First-principles data

r2SCAN+rVV10 gives the reaction O-GaMe2* + O → O-GaMe(CH2)* + OH (hydrogen abstraction by a radical; following O-H* + GaMe3 → O-GaMe2* + CH4; the grafted Ga is bonded to one O and one OH of the surface) on α-cristobalite SiO2(101) surface with 4.9 single silanol groups/nm² (simulation cell of area 1.63 nm²) a top of the slab's occupied states referenced to vacuum after the step once any gaseous product has left of -6.51 eV, a slab LUMO energy relative to vacuum after the reaction step (any gaseous product removed) of -3.46 eV and an outward dipole moment change Δμ per cell after the reaction step, relative to the surface before it, excluding any gas-phase product of 0.05 e Å.
r2SCAN+rVV10 gives the etch step (*Si)(*SiH)2SiF + HF(g) → (*SiH)2SiF2 + *SiH (HF breaking the Si-Si back bond) on H-terminated Si(110) (one H per surface Si atom) (in-plane cell area of 1.25 nm²) (remark: its k-points omit Γ, so the gap may be too wide) an E_HOMO − E_vac of the slab before reaction of -5.45 eV and a slab conduction band minimum (CBM) including surface states, relative to vacuum, before reaction of -3.37 eV.
r2SCAN+rVV10 gives an inhibitor layer of iodoethane (bound by EtI + H* → C2H5* + HI) on amorphous Si3N4 film surface with NH2 and NH site densities of 4.3 and 4.3 nm⁻², respectively (grafting density 0.9 molecules/nm², 1.16 nm² simulation cell) (remark: one patch of a glass that a learned potential made; the slab has a lower form; this layer may not form) an E_HOMO − E_vac of the slab of -4.57 eV and a lowest unoccupied state of the slab, referenced to vacuum of -0.74 eV.
r2SCAN+rVV10 predicts that the etch step (*Ge)(*GeH)2GeH + HF(g) → (*GeH)2GeHF + *GeH (HF breaking the Ge-Ge back bond) on H-terminated Ge(110) (one H per surface Ge atom) (in-plane cell area of 1.36 nm²) (remark: its k-points omit Γ, so the gap may be too wide) has an E_HOMO − E_vac of the slab before reaction of -4.97 eV and a slab conduction band minimum (CBM) including surface states, relative to vacuum, before reaction of -2.84 eV.
r2SCAN+rVV10 gives a full inhibitor layer of benzenethiol (bound by PhSH + OH* → C6H5S* + H2O) on amorphous HfO2 with 6.7 OH per 100 Å² of surface (grafting density 4.2 molecules/nm², 1.19 nm² simulation cell) (remark: one patch of a glass that a learned potential made; the full layer is unfavourable at 200 °C and 100 Pa) an E_HOMO − E_vac of the slab of -4.76 eV and a lowest unoccupied state of the slab, referenced to vacuum of -1.92 eV.